Calculated properties

crystal, symmetry, case, theory, remark, result
amorphous Ga-Zn oxide (Ga:Zn = 2:1), -, "Ga atom (neighbours O at 1.91, 1.92, 2.11 and 2.17 Å; H at 1.54 Å; nearest metal Ga at 2.83 Å; 1.54 Å from the defect) at an O vacancy with one H 2.6 Å away (charge -1; as H on metal; the missing O was bonded to 3 Ga; the metals nearest to the vacant site are Ga at 1.4 Å, Ga at 1.6 Å, Ga at 2.2 Å, Ga at 3.4 Å and Zn at 3.4 Å)", HSE06 on r2SCAN geometries, "such values missed their lab check; a learned potential made the glass; metals trap two of the electrons; the sign means little, as η is near 1", gallium-71 quadrupolar coupling C_Q -40.4 MHz; asymmetry parameter of the nuclear quadrupole interaction 1
"tetragonal (P42/nmc) Hf₀.₅Zr₀.₅O₂:Al,F with Al at a cation-site fraction of 6.25% and F at an anion-site fraction of 3.12%", -, "cell and ions relaxed to zero stress, single Hf₁₅Zr₁₅Al₂O₆₂F₂ SQS cell", r²SCAN, the same calculation in r2SCAN+rVV10 missed its lab check; the tetragonal cell has distorted in this method, energy relative to the polar orthorhombic Pca2_1 phase 20.2 meV per formula unit
"W-doped InGaZnO₄ (R3m, 4% of Ga sites, 4.9×10²⁰ cm⁻³)", -, "Ga and Zn in separate layers, periodic neutral dopants, undoped r2SCAN lattice, site symmetry 3m, no SOC", LAK on r2SCAN geometries, "not checked against measurements; another form is close in energy, and other methods may prefer it", "mean energy of the lowest W d resonance in the majority spin channel of the conduction band relative to the VBM 2.19 eV; bottom of the lowest-lying majority-spin tungsten d band in the conduction band above the valence-band edge 2.18 eV; top of the lowest tungsten d level, majority spin, in the conduction band, above the valence band edge 2.19 eV; filling fraction of the lowest majority-spin W d level resonant with the conduction band 100 %; W site-projected fraction of the lowest majority-channel W d-like CB state 71 %"
H-covered GaN(000-1), -, "neutral Sb atom on N's site, H on three top atoms in four, 1.05 nm² cell", ωB97M-V//r2SCAN+rVV10, r2SCAN+rVV10 missed its lab check; includes a rearrangement of the surface, segregation energy to a covered site of the outermost atomic layer from the fifth (negative values favor segregation) -2.57 eV; segregation energy E(threefold top-layer site) − E(atomic layer 5) -4.72 eV; energy of segregation to atomic layer 3 from atomic layer 5 (negative values favor segregation) -0.71 eV
Al at the coincidence interface between Mo(110) and bilayer graphene, -, "one solute atom per 1.12 nm², matched at 16:22 surface cells, rotated by 6.2°, graphene strained by -0.1% and -2.6%", r2SCAN+rVV10, "not checked against measurements; an idealized interface, with no sites tried inside the graphene", "segregation energy at the most stable site, relative to a substitutional site in bulk Mo (negative = favorable segregation) -0.69 eV"
"HfO₂:Sr (Pca2₁, 6.25% cation-site substitution, 3.12% of O sites vacant for charge balance)", -, "(111)-oriented film at -2% epitaxial strain, biaxial, one Hf₃₀Sr₂O₆₂ special quasirandom structure, uniform switching through the Pbcm phase, oxygen ions passing through the cation planes", r2SCAN+rVV10, -, average anion displacement relative to the cations 0.653 Å; path-averaged Z* per anion -2.03 e
Pt(CH₂CHCH₂)* + O* → Pt(CH₂CHCH)* + OH* on Pt(111), -, -, rev-vdW-DF2, this method missed its lab check, barrier height from the separately adsorbed reactants 1.38 eV
monoclinic HfO2, P21/c, "N on O's site next to S on O's site, charge 0, spin 1/2, on the O site with 4 Hf at a mean 2.20 Å and the O site with 3 Hf at a mean 2.08 Å, about C1 symmetry, nucleus: O with 4 Hf at 2.14 to 2.30 Å, 5.36 Å from the atom with the most spin", PBEsol on HSE06 geometries, this charge is never the stable one, isotropic ¹⁷O hyperfine constant A_iso -5.89 MHz; anisotropic part b of the ¹⁷O hyperfine interaction (A∥ = a_iso + 2b) -2.38 MHz; N↑ − N↓ in the atom's Voronoi cell 0.019 electrons
amorphous In-Ga-Zn oxide (In:Ga:Zn = 1:3:6), -, "O atom (bonded to 1 In and 2 Ga at 1.83 to 2.10 Å), defect-free, quenched sample 5", r2SCAN with semicore states, such values missed their lab check; a learned potential made the glass, oxygen-17 quadrupolar coupling C_Q 5.11 MHz
SiC, F-43m, "interstitial Li at the Si core of the 30° Shockley partial, Burgers vector 1/6⟨112⟩, line along ⟨110⟩, glide plane (111), core structure: glide set, with its core atoms paired along the line, one defect per 12.3 Å of line", r²SCAN, this method missed its lab check in Si, "defect–dislocation binding energy for q = +1, positive for attraction 0.83 eV"
bare amorphous Al2O3, -, "Ga atom (bonded to 2 C, and to O of the surface) of intact adsorbed GaMe3, coverage 0.90 per nm²", PBEsol ΔSCF on r2SCAN+rVV10 geometries, "not checked against measurements; one small patch, and a learned potential made the glass; partly dissociated, with a bond stretched by over 18%; at best metastable, as a reacted form is lower", Ga 2p3/2 XPS chemical shift vs. Ga bonded to 3 C in gas-phase TMGa 0.04 eV
Ge vacancy defect near the (001) Ge/Al₂O₃ interface, -, "on the Ge side, 7.6 Å from interface 1 (Al₂O₃ on the top (001) face of Ge), site with 4 Ge nearest neighbors", r²SCAN, one site in one model; one charge is only metastable; not converged with the cell's size; the same calculation in HSE06 missed its lab check, thermodynamic charge-state transition energy (0/-1) from the top of the germanium valence band -0.17 eV; thermodynamic charge-state transition energy (-1/-2) from the top of the germanium valence band -0.03 eV